Crystal & Space group & System & Functional & Remark & Result \\
\hline
homogeneous gas-phase protolytic reaction between Co(CH$_2$CHCH$_2$)(CO)$_3$ and CH$_3$OH producing Co(CH$_3$O)(CO)$_3$ and CH$_3$CHCH$_2$ & - & - & PBE0-D3(BJ)//ωB97X-D3(BJ) & the same calculation in ωB97M-V missed its lab check on activation energies & activation enthalpy at 298 K (from separated reactants, triplet path) 99.7 kJ/mol \\
pristine W(110) & - & reaction HfCp(NMe2)3 → C11H22HfN3* + H* (by C-H scission; HfCp(NMe2)3 = (cyclopentadienyl)tris(dimethylamido)hafnium) at a full inhibitor layer of octylphosphonic acid (bound by OctPO3H2 → PC8H18O3* + ½ H2; 5.4 per nm²), less one molecule per cell,, 1.48 nm² slab cell, gas phase at 10 Pa & transition-state theory on rev-vdW-DF2//r²SCAN+rVV10 & not checked against measurements; a surface atom is drawn up, over an unknown barrier; from a constrained structure, not a true saddle; the reference layer relaxed to a lower form; with estimated vibrations & log10 of the rate constant of the reaction from the adsorbed state in s⁻¹ (250 °C) -74.7 \\
low-density amorphous InGaZnO$_4$ (5.53 g/cm³) & - & Zn atom (bonded to 4 O; 3.89 Å from the defect) at interstitial H (charge -1; as H on metal; nearest metals Zn at 1.6 Å, Zn at 1.7 Å, In at 3.2 Å, In at 3.4 Å and Zn at 3.4 Å) & r2SCAN & not checked against measurements; a learned potential made the glass; usually not the lowest form at this charge; without the cell's charged background, about 0.2 eV higher per unit of positive charge; with the core hole its sign may differ & initial-state Zn 1s binding-energy shift (relative to its element's mean in the defect-free film) 0.11 eV; initial-state Zn 1s binding-energy shift (relative to the same atom without the defect) 0.04 eV \\
N substituting for one Ir atom 4.6 Å beneath the stepped Ir(211) surface & - & structural relaxation displaces nitrogen from the site & RPBE on rescaled rev-vdW-DF2 geometries & the same calculation in rev-vdW-DF2 missed its lab check on pure metals & substitution energy (N taken from gaseous NH3 minus 3/2 H2, Ir returned to solid Ir) 4.75 eV \\
nitrogen-on-oxygen substitutional defect in amorphous indium-gallium-zinc oxide (In:Ga:Zn molar ratio of 2:1:3) & - & on a threefold O site with Zn (1.88, 1.92 Å) and In (2.04 Å) neighbors in the defect-free host, Fermi energy at the conduction band edge, with respect to ½N$_2$ and ½O$_2$ & HSE06 & a learned potential made the glass; not checked against measurements, and a related check on crystals missed; one site in one model; includes a lasting rearrangement of the glass & formation energy (charge +1) 4.30 eV \\
cyclo-CH$_2$CH$_2$CH$_2$CH$_2$CH$_2$CH$_2$ adsorption structure on Cu(111) & - & - & optB88-vdW//rev-vdW-DF2 & the same calculation in rev-vdW-DF2 missed its lab check on binding energies & harmonic free energy of adsorption at 10 Pa (200 °C) 0.45 eV; harmonic free energy of adsorption at 10 Pa (300 °C) 0.67 eV; harmonic free energy of adsorption at 10 Pa (400 °C) 0.88 eV \\
bare C54-TiSi$_2$(001) surface relative to amorphous SiO$_2$ (OH density 4.1 nm⁻²) & - & initial uptake of HfCl4 after the inhibitor ethanol (100 Pa; a full layer wherever it stays), 10 Pa precursor partial pressure & transition-state theory on optB88-vdW//r²SCAN+rVV10 (no better than guessing on published processes) & r2SCAN+rVV10 missed its lab check on sticking probabilities; first steps on ideal surfaces, not a film's selectivity; one patch of a glass that a learned potential made; the limits are for a further step that takes 1 s or no time; the slab has a lower form; this approach missed its lab check on selectivity; uptake on TiSi2(001) is rough & lower limit of log10 of the uptake rate on TiSi2(001) over that on SiO2 (150 °C) -22.0; lower limit of log10 of the uptake rate on TiSi2(001) over that on SiO2 (250 °C) -21.2; lower limit of log10 of the uptake rate on TiSi2(001) over that on SiO2 (350 °C) -20.5; upper limit of log10 of the uptake rate on TiSi2(001) over that on SiO2 (150 °C) -9.0; upper limit of log10 of the uptake rate on TiSi2(001) over that on SiO2 (250 °C) -8.1; upper limit of log10 of the uptake rate on TiSi2(001) over that on SiO2 (350 °C) -7.4 \\
gaseous NbF5(C2H4) & - & - & PBE0-D3(BJ) & - & dipole moment 2.26 D; HOMO energy -9.35 eV; calculated HOMO-LUMO gap 6.33 eV; zero-point energy 170.4 kJ/mol; standard entropy at 298 K 426 J/(mol K); harmonic wavenumber of the strongest infrared band 698 cm-1 \\
free-standing monolayer BiOCl & - & - & r²SCAN+rVV10 & such values missed their lab check & valence band maximum relative to the vacuum level -7.71 eV \\
HF-adsorbed β-Si$_3$N$_4$(0001) (5.3 HF per nm², starting termination 6.0 F and 6.0 NH per nm²) & - & lateral cell area of 1.50 nm² & r²SCAN+rVV10 & a rebuilt layer, which a real surface needn't reach & mean Bader charge before the modification (surface Si bonded to 1 F of the added atoms) 3.22 e; mean Bader charge after the modification (surface Si bonded to 1 F of the added atoms) 3.26 e; mean length of the intact back bonds to N before the modification (surface Si bonded to 1 F of the added atoms) 1.737 Å; mean length of the intact back bonds to N after the modification (surface Si bonded to 1 F of the added atoms) 1.718 Å \\
amorphous In-Ga-Zn oxide (In:Ga:Zn = 4:1:1) & - & In atom (bonded to 5 O; 3.59 Å from the defect) at an O vacancy (charge +2; the missing O was bonded to 3 In and 1 Ga; nearest metals Ga at 1.6 Å, In at 2.1 Å, In at 2.5 Å, In at 2.8 Å and In at 3.3 Å) & r2SCAN & not checked against measurements; a learned potential made the glass; without the cell's charged background, about 0.2 eV higher per unit of positive charge; with the core hole its sign may differ & initial-state In 1s binding-energy shift (relative to its element's mean in the defect-free film) 0.18 eV; initial-state In 1s binding-energy shift (relative to the same atom without the defect) -0.32 eV \\
TaC & Fm$\bar{3}$m & interstitial H diffusion, highest-energy TS for 3D migration, H coordination: 1 C + 3 Ta & r2SCAN & rough, from a coarse k-mesh & relaxation volume 2.3 Å³ \\
the gas-phase dissociation ReO3(NH2) → ReO2(NH2) + O & - & - & CCSD(T)//ωB97X-D3(BJ) & not checked against measurements; some of this molecule's thresholds have a large triples correction & bond dissociation energy at 0 K 5.78 eV \\
Si2Cl6 adsorbed on Si-terminated ZrSi2(021) (axes c < a < b) & - & - & rev-vdW-DF2 & - & longest Cl-Si bond length within the adsorbate 2.06 Å; Si-Si bond length within the adsorbate 2.37 Å \\
h-BN & P63/mmc & Be on B's site & HSE06 & a further charge may be stable; not checked against measurements & highest stable charge 0.00 e; lowest stable charge -1 e \\
aqueous oxidation of the Si-P bond of SiH2(OH)-PH2 (a cluster model of phosphorus-doped silicon) by peracetic acid & - & 1 M etchant, +3 explicit H2O, multi-step oxidation & ωB97M-V/SMD//B3LYP-D4 & this method missed its lab check & Gibbs energy of the reactant complex relative to the separated reactants (25 °C) 17.4 kJ/mol; Gibbs energy of the first transition state relative to the separated reactants (P-O forms and O-O breaks, 25 °C) 93.5 kJ/mol; Gibbs energy of the first intermediate relative to the separated reactants (with the bond whole after the oxidant has split, 25 °C) -284.4 kJ/mol; Gibbs energy of the second transition state relative to the separated reactants (Si-O forms, 25 °C) -268.5 kJ/mol; Gibbs energy of the second intermediate relative to the separated reactants (adduct after the oxidant has split, 25 °C) -332.4 kJ/mol; Gibbs energy of the third intermediate relative to the separated reactants (with the bond whole after the oxidant has split, 25 °C) -300.2 kJ/mol \\
amorphous In-Ga-Zn oxide (In:Ga:Zn = 3:1:2) & - & O atom (bonded to 3 In and 1 Zn at 2.06 to 2.34 Å), defect-free, quenched sample 3 & LAK on r²SCAN geometries & such values missed their lab check; a learned potential made the glass & quadrupole coupling C_Q of ¹⁷O -1.73 MHz \\
a-SiO$_2$ functionalized with OH at 4.1 groups/nm² & - & surface O atom (bonded to H and Si, and to Si of the adsorbate; donating an H bond to O; 0.1 Å below the adsorbate-free surface's top heavy atom) beside intact adsorbed SiF2, surface coverage 0.69 nm⁻² & HSE06 ΔSCF on r²SCAN+rVV10 geometries & its lab check passed, but had no case like this; one small patch, and a learned potential made the glass; the surface is metastable, as it has a lower form; at best metastable, as a reacted form is lower & core-level O 1s binding energy (from the vacuum level of the adsorbate-free surface, calibrated to one measured line) 538.85 eV; core-level O 1s binding-energy shift (relative to the substrate's own line) 0.68 eV \\
CaSi$_2$ & R$\bar{3}$m & off-stoichiometric, +0.2 at.% Ca & r²SCAN + transition-state theory with r²SCAN vibrations & this method missed its lab check on diffusion in compounds; a lower path may exist & Arrhenius activation energy at 300 °C of the net-transport (not tracer) diffusivity of Ca (in the basal plane) 2.64 eV; log10 of the net-transport (not tracer) diffusivity of Ca in cm²/s at 100 °C (in the basal plane) -39.6; log10 of the net-transport (not tracer) diffusivity of Ca in cm²/s at 300 °C (in the basal plane) -27.1; log10 of the net-transport (not tracer) diffusivity of Ca in cm²/s at 400 °C (in the basal plane) -23.5; prefactor of the net-transport (not tracer) diffusivity of Ca (in the basal plane) 0.0001 cm²/s; activation volume of the net-transport (not tracer) diffusivity of Ca (in the basal plane) -0.03 atomic volumes \\
4-layer stack of H-MoTe2 in AbA BaB AcA CaC stacking & - & stacking notation starts at the bottom, capitals mark anions & r²SCAN+rVV10 & not checked against measurements & valence band maximum relative to the vacuum above (at Γ) -5.012 eV; share of the valence band maximum on layer 1 from the bottom 4 %; share of the valence band maximum on layer 2 from the bottom 26 %; share of the valence band maximum on layer 3 from the bottom 51 %; share of the valence band maximum on layer 4 from the bottom 19 %; conduction band minimum relative to the vacuum above (at 0.60 of the way from Γ to K) -4.019 eV \\
Pd$_2$Si & P$\bar{6}$2m & freestanding 0.19-nm-thick (0001)-oriented thin film, 1 atomic layer, both faces Pd/Si-terminated and cut 1.75 Å above the next Pd/Si layer & PBEsol on rescaled r²SCAN geometries & - & density of states at the Fermi level 0.589 states/(eV atom) \\
gaseous SiF(NH2) & - & name: amidofluorosilicon & r²SCAN-D4//ωB97X-D3(BJ) & not checked against measurements & vertical ionization energy 9.49 eV; adiabatic ionization energy 9.05 eV \\
an isolated pair of neutral Y and Te atoms & - & lowest electronic state found, classical scattering by the repulsive part of the potential, by centre-of-mass energy & scalar-relativistic MP2 & not checked against measurements; less sure, as one determinant describes the pair poorly & momentum-transfer cross section (at 100 eV) 5.68 Å²; momentum-transfer cross section (at 300 eV) 3.48 Å²; momentum-transfer cross section (at 1000 eV) 1.89 Å²; momentum-transfer cross section (at 3000 eV) 1.00 Å² \\
gaseous Ga(CF3)3 & - & name: tris(trifluoromethyl)gallium & PBE0-D3(BJ)//ωB97X-D3(BJ) & - & vertical ionization energy 11.39 eV \\
nitrogen-on-oxygen substitutional defect in amorphous indium-gallium-zinc oxide (In:Ga:Zn molar ratio of 1:4:1) & - & q = 0, d(N–Ga) = 1.88, 1.89 Å, d(N–Zn) = 1.97 Å & r2SCAN & a learned potential made the glass & Bader charge of that N -1.15 e \\
F⁻ attack on a Ga(OH)$_2$(H$_2$O)-NHGa(OH)$_2$(H$_2$O) cluster representing GaN with Ga–N bond rupture in aqueous medium & - & extra explicit waters: 3, etchant: 1 M, path: new group binds to the metal first & LC-ωPBE-D3(BJ)/SMD//B3LYP-D4 & this method missed its lab check; includes the metal's uptake of water; the metal may hold too few waters; forms with a further bridge, which can be much lower, were left out & Gibbs energy of the reactant complex relative to the separated reactants (25 °C) 6.0 kJ/mol; Gibbs energy of the first transition state relative to the separated reactants (Ga-F forms, 25 °C) 35.8 kJ/mol; Gibbs energy of the intermediate relative to the separated reactants (with the bond whole and a new group other than water on the metal, 25 °C) -7.0 kJ/mol; Gibbs energy of the second transition state relative to the separated reactants (Ga-N breaks, 25 °C) 48.9 kJ/mol; Gibbs energy of the product complex relative to the separated reactants (25 °C) -16.0 kJ/mol \\
monoclinic ZrO$_2$ & P2$_1$/c & vacancy–vacancy complex (VO–VO), charge +1, spin 1/2, on the O site with 4 Zr at a mean 2.21 Å and the O site with 3 Zr at a mean 2.09 Å, about C1 symmetry, nucleus: Zr with 7 O at 2.06 to 2.27 Å, 3.41 Å from the atom with the most spin & r²SCAN on HSE06 geometries & hardly checked against measurements for such a metal; the orbital term is left out, and may be large; the isotropic part lacks core polarization; in a test radical the isotropic part was over 25% off the all-electron value & axial ⁹¹Zr hyperfine coupling b (A∥ = a + 2b) -0.36 MHz \\
reaction CHFCl$_2$(g) + e⁻ → CHCl$_2$(g) + F⁻(g) & - & - & B2GP-PLYP-D3(BJ)//ωB97X-D3(BJ) & not checked against measurements & thermochemical threshold energy at 0 K 1.17 eV \\
gas-phase EI fragmentation pathway SnCl(OH)$_2$ + e⁻ → [SnCl(OH)]⁺ + OH + 2e⁻ & - & - & ωB97M-V//ωB97X-D3(BJ) & not checked against measurements & thermochemical threshold energy at 0 K 11.52 eV \\
amorphous-phase HfSiO$_4$ & - & one H2O molecule, static, min.-energy site, 1 cell, d(center–nearest atom) = 2.5 Å in pristine glass, min. contact d(H···O) = 1.63 Å & r²SCAN+rVV10 & a learned potential made the glass; for the intact gas, which may also react with the glass & harmonic wavenumber of the guest with the glass held still (highest mode) 3800 cm-1; harmonic wavenumber of the guest with the glass held still (2nd highest mode) 3240 cm-1; harmonic wavenumber of the guest with the glass held still (3rd highest mode) 1570 cm-1; harmonic wavenumber of the guest with the glass held still (4th highest mode) 780 cm-1; harmonic wavenumber of the guest with the glass held still (5th highest mode) 630 cm-1; harmonic wavenumber of the guest with the glass held still (6th highest mode) 410 cm-1 \\
NiSi & Pnma & free-standing 0.77 nm thick (100) film, 12 atomic layers, both faces Si-terminated and cut 0.87 Å above the next Ni layer, with 5.4 N atoms/nm² adsorbed in an ordered layer on the top face & PBEsol on rescaled r²SCAN geometries & this method missed its lab check on elements' work functions; partly reconstructed from the ideal cut & work function (mean of the top and bottom faces) 4.93 eV \\
B2_ads on molybdenum (321) & - & - & r²SCAN+rVV10//rev-vdW-DF2 & the same calculation in rev-vdW-DF2 missed its lab check & formation energy (against BH3(g) and H2(g)) -3.05 eV \\